Calculated properties

According to DFT-PBEsol, Gd<sub>2</sub>SiMoO<sub>8</sub> (space group I-4) (under biaxial strain of -0.75% in the (001) plane) has a net magnetic moment μ of 1.17 μB/atom.

At the DFT-HSE06 level, Rb<sub>4</sub>CuPBr<sub>3</sub> (space group P-6m2) (under 2 GPa pressure) (remark: doubtful: the k-mesh, or the interpolation on it, may be too coarse) shows a highest spin moment of any atom of 0.000 μB.